Calculated properties

With binary-encounter-Bethe (BEB) theory on G0W0 levels//ωB97X-D3(BJ), we obtain for gaseous YCl3(NHMe2) (name: trichloro(dimethylamine)yttrium) (remark: not checked against measurements) a total electron-impact ionization cross section at 12 eV of 0.518 Å², a total electron-impact ionization cross section at 15 eV of 3.76 Å², a total electron-impact ionization cross section at 20 eV of 9.11 Å², a total electron-impact ionization cross section at 30 eV of 16.3 Å², a total electron-impact ionization cross section at 50 eV of 22.1 Å² and a total electron-impact ionization cross section at 70 eV of 23.1 Å². Calculations on gaseous BMe3(OMe2) (name: (dimethyl ether)trimethylboron) with binary-encounter-Bethe (BEB) theory on G0W0 levels//ωB97X-D3(BJ) (remark: not checked against measurements) yield a total electron-impact ionization cross section at 12 eV of 0.494 Å², a total electron-impact ionization cross section at 15 eV of 2.42 Å², a total electron-impact ionization cross section at 20 eV of 7.00 Å², a total electron-impact ionization cross section at 30 eV of 13.7 Å², a total electron-impact ionization cross section at 50 eV of 19.2 Å² and a total electron-impact ionization cross section at 70 eV of 20.3 Å². With binary-encounter-Bethe (BEB) theory on G0W0 levels//ωB97X-D3(BJ), we obtain for gaseous SnOCl (name: chlorooxotin) (remark: not checked against measurements) a total electron-impact ionization cross section at 12 eV of 0.266 Å², a total electron-impact ionization cross section at 15 eV of 1.59 Å², a total electron-impact ionization cross section at 20 eV of 3.78 Å², a total electron-impact ionization cross section at 30 eV of 6.53 Å², a total electron-impact ionization cross section at 50 eV of 8.60 Å² and a total electron-impact ionization cross section at 70 eV of 8.92 Å². With binary-encounter-Bethe (BEB) theory on G0W0 levels//ωB97X-D3(BJ), we obtain for gaseous CoCl2(C2H4) (name: dichloro(ethylene)cobalt) (remark: not checked against measurements) a total electron-impact ionization cross section at 12 eV of 0.388 Å², a total electron-impact ionization cross section at 15 eV of 2.14 Å², a total electron-impact ionization cross section at 20 eV of 5.24 Å², a total electron-impact ionization cross section at 30 eV of 9.81 Å², a total electron-impact ionization cross section at 50 eV of 13.8 Å² and a total electron-impact ionization cross section at 70 eV of 14.8 Å². With binary-encounter-Bethe (BEB) theory on G0W0 levels//ωB97X-D3(BJ), we obtain for gaseous NCl (name: nitrogen monochloride) (remark: not checked against measurements) a total electron-impact ionization cross section at 12 eV of 0.0630 Å², a total electron-impact ionization cross section at 15 eV of 0.398 Å², a total electron-impact ionization cross section at 20 eV of 1.46 Å², a total electron-impact ionization cross section at 30 eV of 3.05 Å², a total electron-impact ionization cross section at 50 eV of 4.47 Å² and a total electron-impact ionization cross section at 70 eV of 4.83 Å². With binary-encounter-Bethe (BEB) theory on G0W0 levels//ωB97X-D3(BJ), we obtain for gaseous SnCl4(thf) (name: tetrachloro(tetrahydrofuran)tin) (remark: not checked against measurements) a total electron-impact ionization cross section at 12 eV of 0.302 Å², a total electron-impact ionization cross section at 15 eV of 3.75 Å², a total electron-impact ionization cross section at 20 eV of 10.5 Å², a total electron-impact ionization cross section at 30 eV of 20.2 Å², a total electron-impact ionization cross section at 50 eV of 27.8 Å² and a total electron-impact ionization cross section at 70 eV of 29.2 Å².